First-principles data

Formula; Symmetry; Functional; Electronic dielectric constant; Frequency of the lowest-lying optic mode at the zone centre [cm-1]; top of the phonon spectrum at Γ with the LO–TO correction applied [cm-1]
Cs2SrTa2O7; C2/c; DFT-r2SCAN; 2.87; 27; 894